DFT-r2SCAN gives Sr2GaVO6 [Fm-3m] an O 2p orbital occupancy per atom of 5.0 and a band center ε_2p − E$_{VBM}$ of occupied O states of -2.33 eV. DFT-r2SCAN gives Sn$_{2}$InY [#123] a Sn 5s orbital occupancy per atom of 1.5, an occupied Sn 5s band center relative to the Fermi level of -7.18 eV, a Sn 5p orbital occupancy per atom of 2.5 and an occupied Sn 5p band center relative to the Fermi level of -3.15 eV. DFT-r2SCAN gives AlAuCa [#11] an Au 5d orbital occupancy per atom of 9.7, an occupied Au 5d band center relative to the Fermi level of -5.28 eV, an Al 3p orbital occupancy per atom of 2.7 and an occupied Al 3p band center relative to the Fermi level of -2.78 eV. r2SCAN+rVV10 gives MoCs$_{2}$Se$_{4}$ [#62] a Cs 5p orbital occupancy per atom of 6.0, a band center ε_5p − E$_{VBM}$ of occupied Cs states of -7.68 eV, a Mo 4d orbital occupancy per atom of 5.0, a Se 4p orbital occupancy per atom of 4.6 and a band center ε_4p − E$_{VBM}$ of occupied Se states of -1.69 eV. DFT-r2SCAN gives RuNbGe [#189] a Nb 4d orbital occupancy per atom of 4.2, an occupied Nb 4d band center relative to the Fermi level of -2.78 eV, a Ru 4d orbital occupancy per atom of 7.4, an occupied Ru 4d band center relative to the Fermi level of -2.83 eV, a Ge 4s orbital occupancy per atom of 1.2 and an occupied Ge 4s band center relative to the Fermi level of -10.01 eV. r2SCAN+rVV10 predicts that HgNa$_{4}$P$_{2}$ [#166] has a Hg 5d orbital occupancy per atom of 9.9, a band center ε_5d − E$_{VBM}$ of occupied Hg states of -7.30 eV, a P 3p orbital occupancy per atom of 4.6 and a band center ε_3p − E$_{VBM}$ of occupied P states of -1.33 eV. r2SCAN+rVV10 predicts that C₁₁H₁₁CaNO₇ [P1̄] has a H 1s orbital occupancy per atom of 0.6 and a band center ε_1s − E$_{VBM}$ of occupied H states of -6.21 eV. DFT-r2SCAN predicts that Cu$_{2}$YGdO$_{4}$ [#164] has a Gd 5d orbital occupancy per atom of 1.2, a band center ε_5d − E$_{VBM}$ of occupied Gd states of -3.68 eV, a Gd 4f orbital occupancy per atom of 7.1, a band center ε_4f − E$_{VBM}$ of occupied Gd states of -3.24 eV, an Y 4d orbital occupancy per atom of 1.2 and a band center ε_4d − E$_{VBM}$ of occupied Y states of -3.70 eV. DFT-r2SCAN gives Ni6AlGe [P4/mmm] a Ni 3d orbital occupancy per atom of 8.9, an occupied Ni 3d band center relative to the Fermi level of -1.91 eV, an Al 3p orbital occupancy per atom of 2.5, an occupied Al 3p band center relative to the Fermi level of -4.14 eV, a Ge 4s orbital occupancy per atom of 1.5 and an occupied Ge 4s band center relative to the Fermi level of -10.05 eV. DFT-r2SCAN gives ZnIrTi [#164] a Ti 3d orbital occupancy per atom of 3.0, an occupied Ti 3d band center relative to the Fermi level of -2.89 eV, an Ir 5d orbital occupancy per atom of 8.1, an occupied Ir 5d band center relative to the Fermi level of -3.66 eV, a Zn 3d orbital occupancy per atom of 10 and an occupied Zn 3d band center relative to the Fermi level of -7.84 eV. r2SCAN+rVV10 predicts that BaPdCl4 [Pbcn] has a Ba 5p orbital occupancy per atom of 6.0, a band center ε_5p − E$_{VBM}$ of occupied Ba states of -11.72 eV, a Pd 4d orbital occupancy per atom of 8.8, a band center ε_4d − E$_{VBM}$ of occupied Pd states of -1.74 eV, a Cl 3p orbital occupancy per atom of 5.6 and a band center ε_3p − E$_{VBM}$ of occupied Cl states of -2.70 eV. DFT-r2SCAN predicts that CaPt2Sn4 [Pnma] has a Pt 5d orbital occupancy per atom of 9.1, an occupied Pt 5d band center relative to the Fermi level of -3.97 eV, a Sn 5s orbital occupancy per atom of 1.5, an occupied Sn 5s band center relative to the Fermi level of -7.60 eV, a Sn 5p orbital occupancy per atom of 2.7 and an occupied Sn 5p band center relative to the Fermi level of -3.75 eV.